DFT results

Ga9AgMg2 (P4/mmm) | r2SCAN | Vzz(Mg) 0.01 ×10²¹ V/m² | Vzz(Ag) 0.34 ×10²¹ V/m² | quadrupole asymmetry parameter for silver 0.00
SnZn2AuSr (Imm2) | r2SCAN | Sn 5p orbital occupancy per atom 3.7 | centroid of the occupied Sn 5p PDOS (EF = 0) -2.89 eV